Compound	System	Functional	Mean separation of the defect's lithium atom from 2 neighbouring oxygen atoms [Å]	O–O bond length at the defect [Å]	Total spin moment m_spin [μ_B]
baddeleyite (ZrO2)	zirconium-site lithium, C1-symmetric defect with net charge -1	r2SCAN	1.991	1.480	0